Crystal, Space group, Method, Remark, "Energy of mixing ΔE_mix (reference states: Zr₃Se₂ and Zr₃S₂, both in space group I4/mmm) [meV/atom]"
Zr6SeS3, Amm2, r²SCAN+rVV10, doubtful: it includes the strain energy of another functional's geometry, 11.78
orthorhombic Zr₃SeS, "Cmcm, orthorhombic", r²SCAN+rVV10, doubtful: it includes the strain energy of another functional's geometry, 16.01